At the DFT (r2SCAN) level, H hopping between interstitial positions in Ta5N6 in P63/mcm (at the highest-energy saddle point for 3D diffusion, H coordinated by 1 N) (remark: the real crystal is probably full of vacancies, unlike this ideal one) shows a shortest H-N interatomic distance of 1.04 Å, a distance between the H atom and the closest N site of the perfect lattice of 0.92 Å and a H hop length of 3.54 Å.